Computed values

* D03 YMg$_3$ (Fm$\bar{3}$m): DFT-r2SCAN magnetic moment per atom 0.00 Bohr magnetons per atom
* MnTcSb$_2$O$_6$ (R3): DFT-HSE06 calculated bandgap 2.16 eV